Zr2TiGeO8 [Cm], (100)-plane biaxial strain: +2%
functional: PET-OMAD-S (machine-learned potential)
volume: 13.3 Å³ per atom

Ag2Cu2Al [R3m]
functional: DFT-PBEsol
volume: 14.4 Å³ per atom